Simulation summary

HSE06 gives Li2Nb(PO4)2 (Pnnm) a theoretical band gap Eg of 2.21 eV.
r2SCAN+rVV10 shifted to the HSE06 gap gives monoclinic TaOBr₂Cl (C2/m) a n(0) of 2.16, a clamped-ion dielectric permittivity ε(∞) of 4.64, a refractive index n (λ = 589 nm) of 2.27, an optical birefringence (λ → ∞) of 0.158, a birefringence at 589 nm of 0.197 and a V-number of 13.
r2SCAN+rVV10 gives simple cubic bismuth (Pm-3m) a per-atom electron population of the occupied Bi(6s) states of 1.9, a normalized first moment of the occupied Bi 6s projected density of states about EF of -10.82 eV, a per-atom electron population of the occupied Bi(6p) states of 3.1 and a normalized first moment of the occupied Bi 6p projected density of states about EF of -2.61 eV.
r2SCAN predicts that orthorhombic RhPtGa₃ (Immm) has a spectral width of the hyperbolic regime of 0.00 eV and an average interband contribution to Im(ε) in the 800–2500 nm range of 43.